DFT results

Within r2SCAN+U, CaF6KPu (P-31c) is found to have a main component Vzz of the EFG tensor at K of 1.12 ×10²¹ V/m², an asymmetry parameter η of the K EFG tensor of 0.19, an unsigned quadrupole coupling constant (QCC) of K of 1.63 MHz, a highest ν_NQR(K) of 0.822 MHz, a main component Vzz of the EFG tensor at Ca of 2.80 ×10²¹ V/m² and an asymmetry parameter η of the Ca EFG tensor of 0.05. Within r²SCAN, AlPt2Sr (Pnma) is found to have a main component Vzz of the EFG tensor at Sr of -1.88 ×10²¹ V/m², an asymmetry parameter η of the Sr EFG tensor of 0.71, an unsigned quadrupole coupling constant (QCC) of Sr of 13.9 MHz, a highest ν_NQR(Sr) of 2.22 MHz, a main component Vzz of the EFG tensor at Al of 1.41 ×10²¹ V/m² and an asymmetry parameter η of the Al EFG tensor of 0.40. Within r²SCAN, SrMgPdZn (R3m) is found to have a main component Vzz of the EFG tensor at Zn of 6.60 ×10²¹ V/m², an asymmetry parameter η of the Zn EFG tensor of 0.00, an unsigned quadrupole coupling constant (QCC) of Zn of 19.5 MHz and a highest ν_NQR(Zn) of 5.84 MHz. Within r²SCAN, Ca6NPt2 (P2_1/c) is found to have a main component Vzz of the EFG tensor at N of 1.12 ×10²¹ V/m², an asymmetry parameter η of the N EFG tensor of 0.24, an unsigned quadrupole coupling constant (QCC) of N of 0.554 MHz and a highest ν_NQR(N) of 0.449 MHz. Hf2P3Y (Immm) was studied in r²SCAN, where its main component Vzz of the EFG tensor at Y equals -3.80 ×10²¹ V/m², its asymmetry parameter η of the Y EFG tensor equals 0.18, its main component Vzz of the EFG tensor at Hf equals 5.56 ×10²¹ V/m², its asymmetry parameter η of the Hf EFG tensor equals 0.38, its unsigned quadrupole coupling constant (QCC) of Hf equals 453 MHz and its highest ν_NQR(Hf) equals 95.6 MHz. Within r²SCAN, La4MgZn2Al (R-3m) is found to have a main component Vzz of the EFG tensor at Mg of -0.19 ×10²¹ V/m², an asymmetry parameter η of the Mg EFG tensor of 0.00, an unsigned quadrupole coupling constant (QCC) of Mg of 0.923 MHz, a highest ν_NQR(Mg) of 0.277 MHz, a main component Vzz of the EFG tensor at Zn of 0.19 ×10²¹ V/m² and an asymmetry parameter η of the Zn EFG tensor of 0.00. Within r²SCAN, AlPdSc2 (P4/mmm) is found to have a main component Vzz of the EFG tensor at Sc of -1.41 ×10²¹ V/m², an asymmetry parameter η of the Sc EFG tensor of 0.98, an unsigned quadrupole coupling constant (QCC) of Sc of 7.48 MHz, a highest ν_NQR(Sc) of 1.44 MHz, a main component Vzz of the EFG tensor at Pd of 4.63 ×10²¹ V/m² and an asymmetry parameter η of the Pd EFG tensor of 0.00. Within r2SCAN+rVV10, Tl2OsBr4F2 (C2/m) is found to have a main component Vzz of the EFG tensor at F of 12.7 ×10²¹ V/m² and an asymmetry parameter η of the F EFG tensor of 0.06. Within r²SCAN, CsO8TeV2 (P-3) is found to have a main component Vzz of the EFG tensor at Cs of 4.12 ×10²¹ V/m², an asymmetry parameter η of the Cs EFG tensor of 0.00, an unsigned quadrupole coupling constant (QCC) of Cs of 0.341 MHz, a highest ν_NQR(Cs) of 0.073 MHz, a main component Vzz of the EFG tensor at V of -1.33 ×10²¹ V/m² and an asymmetry parameter η of the V EFG tensor of 0.00. Within r2SCAN+rVV10, Ag2BaGeS3Se (Cm) is found to have a main component Vzz of the EFG tensor at Ge of 1.66 ×10²¹ V/m², an asymmetry parameter η of the Ge EFG tensor of 0.63, an unsigned quadrupole coupling constant (QCC) of Ge of 7.85 MHz, a highest ν_NQR(Ge) of 1.27 MHz, a main component Vzz of the EFG tensor at Se of 28.4 ×10²¹ V/m² and an asymmetry parameter η of the Se EFG tensor of 0.65. Within r²SCAN, AgNb5 (Cmmm) is found to have a main component Vzz of the EFG tensor at Ag of 5.11 ×10²¹ V/m² and an asymmetry parameter η of the Ag EFG tensor of 0.43. Cl6GaK3 (Cmc2_1) was studied in r2SCAN+rVV10, where its main component Vzz of the EFG tensor at Ga equals -1.99 ×10²¹ V/m², its asymmetry parameter η of the Ga EFG tensor equals 0.43, its unsigned quadrupole coupling constant (QCC) of Ga equals 8.23 MHz and its highest ν_NQR(Ga) equals 4.24 MHz. AlLa14Sc (P4/mmm) was studied in r²SCAN, where its main component Vzz of the EFG tensor at Sc equals -0.51 ×10²¹ V/m², its asymmetry parameter η of the Sc EFG tensor equals 0.00, its unsigned quadrupole coupling constant (QCC) of Sc equals 2.69 MHz, its highest ν_NQR(Sc) equals 0.577 MHz and its main component Vzz of the EFG tensor at Al equals -0.01 ×10²¹ V/m². V5Fe4P4 (I4/m) was studied in r²SCAN, where its main component Vzz of the EFG tensor at Fe equals -1.83 ×10²¹ V/m², its asymmetry parameter η of the Fe EFG tensor equals 0.32, its main component Vzz of the EFG tensor at P equals 1.86 ×10²¹ V/m² and its asymmetry parameter η of the P EFG tensor equals 0.35. Within r²SCAN, CrSnSeF2 (P4/mmm) is found to have a main component Vzz of the EFG tensor at Cr of -3.86 ×10²¹ V/m², an asymmetry parameter η of the Cr EFG tensor of 0.00, an unsigned quadrupole coupling constant (QCC) of Cr of 14.0 MHz, a highest ν_NQR(Cr) of 6.99 MHz, a main component Vzz of the EFG tensor at Sn of 21.7 ×10²¹ V/m² and an asymmetry parameter η of the Sn EFG tensor of 0.00. HfLiS4Y (Imma) was studied in r²SCAN, where its main component Vzz of the EFG tensor at Li equals 0.014 ×10²¹ V/m², its asymmetry parameter η of the Li EFG tensor equals 0.14, its unsigned quadrupole coupling constant (QCC) of Li equals 0.013 MHz, its highest ν_NQR(Li) equals 0.007 MHz, its main component Vzz of the EFG tensor at Y equals 3.01 ×10²¹ V/m² and its asymmetry parameter η of the Y EFG tensor equals 0.88.